{"formula": "HfTi2N2", "sg": "Immm", "case": "(100) surface, 7.7 Å film", "xc": "r2SCAN+D3(BJ)-ATM+SOC", "work function Φ [eV]": 3.29}
{"formula": "tetragonal TiNb₇ intermetallic", "sg": "I4/mmm, No. 139", "case": "(100) facet, 4.6 Å film", "xc": "HSE06", "work function Φ [eV]": 4.43}